{"formula": "Pca2₁ ZrO₂ with Sc on 6.25% and Nb on 6.25% of the cation sites", "case": "fully relaxed Zr₂₈Sc₂Nb₂O₆₄ supercell, one special quasi-random structure", "xc": "HSE06", "remark": "not checked against measurements", "arithmetic mean of the Voigt and Reuss bulk moduli [GPa]": 198, "Hill shear modulus, G_H [GPa]": 106}
{"formula": "polar orthorhombic Hf₀.₅Zr₀.₅O₂ whose cation sites are 3.12% Y and 3.12% Gd, with 1.56% of the O sites vacant to compensate", "case": "fully relaxed Hf₁₅Zr₁₅YGdO₆₃ supercell, one special quasi-random structure", "xc": "PBEsol", "remark": "not checked against measurements", "arithmetic mean of the Voigt and Reuss bulk moduli [GPa]": 206, "Hill shear modulus, G_H [GPa]": 99}
{"formula": "tetragonal (P42/nmc) ZrO2 with In on 12.5% of the cation sites and Ta on 12.5% of the cation sites", "case": "stress-free, one quasi-random Zr24In4Ta4O64 cell", "xc": "r2SCAN+rVV10", "remark": "not checked against measurements", "arithmetic mean of the Voigt and Reuss bulk moduli [GPa]": 169, "Hill shear modulus, G_H [GPa]": 55}
{"formula": "Pca2_1 ZrO₂ with 12.5 cat.% Y clustered on adjacent cation sites and compensating V_O on 3.12% of O sites", "case": "σ = 0, Zr₂₈Y₄O₆₂ supercell", "xc": "HSE06", "remark": "not checked against measurements; the polar phase is strongly distorted", "arithmetic mean of the Voigt and Reuss bulk moduli [GPa]": 201, "Hill shear modulus, G_H [GPa]": 89}
{"formula": "polar Pca2₁ phase of HfO₂ with 6.25 cat.% Sr and compensating vacancies on 3.12% of O sites", "case": "fully relaxed Hf₃₀Sr₂O₆₂ supercell, one special quasi-random structure", "xc": "r2SCAN+rVV10", "remark": "not checked against measurements", "arithmetic mean of the Voigt and Reuss bulk moduli [GPa]": 203, "Hill shear modulus, G_H [GPa]": 104}
{"formula": "polar orthorhombic HfO₂ whose cation sites are 6.25% Al and 3.12% Ti, with 1.56% of the O sites vacant to compensate", "case": "fully relaxed Hf₂₉Al₂TiO₆₃ supercell, one special quasi-random structure", "xc": "r2SCAN", "remark": "not checked against measurements; uncertain, as one strain is very soft", "arithmetic mean of the Voigt and Reuss bulk moduli [GPa]": 181, "Hill shear modulus, G_H [GPa]": 83}
{"formula": "polar Pca2₁ ZrO₂ with cation-site Nb and anion-site N fractions of 12.5% and 6.25% respectively", "case": "fully relaxed Zr₂₈Nb₄O₆₀N₄ supercell, one special quasi-random structure", "xc": "r2SCAN", "remark": "not checked against measurements", "arithmetic mean of the Voigt and Reuss bulk moduli [GPa]": 201, "Hill shear modulus, G_H [GPa]": 105}
{"formula": "Ta-substituted orthorhombic Pca2_1 ZrO₂ (Ta on 12.5% of cation sites) compensated by vacancies on 3.12% of cation sites", "case": "fully relaxed Zr₂₇Ta₄O₆₄ supercell, one special quasi-random structure", "xc": "HSE06", "remark": "not checked against measurements", "arithmetic mean of the Voigt and Reuss bulk moduli [GPa]": 189, "Hill shear modulus, G_H [GPa]": 99}
{"formula": "polar Pca2₁ ZrO₂ with cation-site Ta and anion-site N fractions of 6.25% and 3.12% respectively", "case": "fully relaxed Zr₃₀Ta₂O₆₂N₂ supercell, one special quasi-random structure", "xc": "r2SCAN+rVV10", "remark": "not checked against measurements", "arithmetic mean of the Voigt and Reuss bulk moduli [GPa]": 212, "Hill shear modulus, G_H [GPa]": 110}
{"formula": "monoclinic (P21/c) ZrO2 with Ga on 6.25% of the cation sites and F on 3.12% of the anion sites", "case": "stress-free, one quasi-random Zr30Ga2O62F2 cell", "xc": "r2SCAN+rVV10", "remark": "not checked against measurements", "arithmetic mean of the Voigt and Reuss bulk moduli [GPa]": 197, "Hill shear modulus, G_H [GPa]": 83}
{"formula": "polar orthorhombic (Pca21) Hf0.5Zr0.5O2 with N on 1.56% of the anion sites and F on 1.56% of the anion sites", "case": "stress-free, one quasi-random Hf16Zr16O62NF cell", "xc": "LDA", "remark": "not checked against measurements", "arithmetic mean of the Voigt and Reuss bulk moduli [GPa]": 233, "Hill shear modulus, G_H [GPa]": 114}
{"formula": "oxygen-deficient ferroelectric o-phase Hf₀.₅Zr₀.₅O₂ (Pca2_1), uncompensated, O-site vacancy fraction 6.25%", "case": "fully relaxed Hf₁₆Zr₁₆O₆₀ supercell, one special quasi-random structure", "xc": "PBEsol", "remark": "not checked against measurements", "arithmetic mean of the Voigt and Reuss bulk moduli [GPa]": 194, "Hill shear modulus, G_H [GPa]": 102}
{"formula": "polar orthorhombic (Pca21) ZrO₂ with Ti on 25% of the cation sites", "case": "fully relaxed Zr₂₄Ti₈O₆₄ supercell, one special quasi-random structure", "xc": "r2SCAN+rVV10", "remark": "not checked against measurements; uncertain, as one strain is very soft", "arithmetic mean of the Voigt and Reuss bulk moduli [GPa]": 86, "Hill shear modulus, G_H [GPa]": 64}
{"formula": "polar orthorhombic Hf₀.₅Zr₀.₅O₂ whose cation sites are 3.12% La and 3.12% Gd, with 1.56% of the O sites vacant to compensate", "case": "fully relaxed Hf₁₅Zr₁₅LaGdO₆₃ supercell, one special quasi-random structure", "xc": "r2SCAN+rVV10", "remark": "not checked against measurements", "arithmetic mean of the Voigt and Reuss bulk moduli [GPa]": 206, "Hill shear modulus, G_H [GPa]": 105}
{"formula": "P21/c HfO₂ with 6.25% of the cations replaced by Eu, charge-balanced by O vacancies at 1.56% site concentration", "case": "fully relaxed Hf₃₀Eu₂O₆₃ supercell, one special quasi-random structure", "xc": "r2SCAN+rVV10", "remark": "not checked against measurements", "arithmetic mean of the Voigt and Reuss bulk moduli [GPa]": 196, "Hill shear modulus, G_H [GPa]": 95}
{"formula": "Pca2₁ HfO₂ with Gd on 6.25% and Nb on 6.25% of the cation sites", "case": "fully relaxed Hf₂₈Gd₂Nb₂O₆₄ supercell, one special quasi-random structure", "xc": "r2SCAN", "remark": "not checked against measurements", "arithmetic mean of the Voigt and Reuss bulk moduli [GPa]": 210, "Hill shear modulus, G_H [GPa]": 111}
{"formula": "Pca2₁ HfO₂ with In on 6.25% and Nb on 6.25% of the cation sites", "case": "fully relaxed Hf₂₈In₂Nb₂O₆₄ supercell, one special quasi-random structure", "xc": "LDA", "remark": "not checked against measurements", "arithmetic mean of the Voigt and Reuss bulk moduli [GPa]": 230, "Hill shear modulus, G_H [GPa]": 115}
{"formula": "polar Pca2₁ phase of Hf₀.₅Zr₀.₅O₂ with 9.38 cat.% Cd and compensating vacancies on 4.69% of O sites", "case": "fully relaxed Zr₁₅Hf₁₄Cd₃O₆₁ supercell, one special quasi-random structure", "xc": "r2SCAN", "remark": "not checked against measurements; the polar phase is strongly distorted; a more distorted form of the stress-free polar phase is lower", "arithmetic mean of the Voigt and Reuss bulk moduli [GPa]": 190, "Hill shear modulus, G_H [GPa]": 70}
{"formula": "polar orthorhombic (Pca21) Hf0.5Zr0.5O2 with Gd on 3.12% of the cation sites and Ta on 3.12% of the cation sites", "case": "stress-free, one quasi-random Hf15Zr15GdTaO64 cell", "xc": "r2SCAN+rVV10", "remark": "not checked against measurements", "arithmetic mean of the Voigt and Reuss bulk moduli [GPa]": 215, "Hill shear modulus, G_H [GPa]": 113}
{"formula": "polar orthorhombic (Pca21) Hf0.5Zr0.5O2 with Yb on 18.8% of the cation sites and compensating vacancies on 4.69% of the O sites", "case": "stress-free, one quasi-random Hf13Zr13Yb6O61 cell", "xc": "r2SCAN+rVV10", "remark": "not checked against measurements; the polar phase is strongly distorted", "arithmetic mean of the Voigt and Reuss bulk moduli [GPa]": 214, "Hill shear modulus, G_H [GPa]": 90}
{"formula": "P21/c Hf₀.₅Zr₀.₅O₂ with 18.8% of the cations replaced by Lu, charge-balanced by O vacancies at 4.69% site concentration", "case": "fully relaxed Hf₁₃Zr₁₃Lu₆O₆₁ supercell, one special quasi-random structure", "xc": "r2SCAN+rVV10", "remark": "not checked against measurements; the monoclinic phase is strongly distorted", "arithmetic mean of the Voigt and Reuss bulk moduli [GPa]": 187, "Hill shear modulus, G_H [GPa]": 83}
{"formula": "polar Pca2₁ phase of HfO₂ with 6.25 cat.% Er and compensating vacancies on 1.56% of O sites", "case": "fully relaxed Hf₃₀Er₂O₆₃ supercell, one special quasi-random structure", "xc": "PBEsol", "remark": "not checked against measurements", "arithmetic mean of the Voigt and Reuss bulk moduli [GPa]": 213, "Hill shear modulus, G_H [GPa]": 104}
{"formula": "polar Pca2₁ phase of HfO₂ with 6.25 cat.% Sm and compensating vacancies on 1.56% of O sites", "case": "fully relaxed Hf₃₀Sm₂O₆₃ supercell, one special quasi-random structure", "xc": "r2SCAN+rVV10", "remark": "not checked against measurements", "arithmetic mean of the Voigt and Reuss bulk moduli [GPa]": 215, "Hill shear modulus, G_H [GPa]": 109}
{"formula": "Pca2₁ ZrO₂ with Sr on 3.12% and Mo on 3.12% of the cation sites", "case": "fully relaxed Zr₃₀SrMoO₆₄ supercell, one special quasi-random structure", "xc": "r2SCAN+rVV10", "remark": "not checked against measurements", "arithmetic mean of the Voigt and Reuss bulk moduli [GPa]": 187, "Hill shear modulus, G_H [GPa]": 100}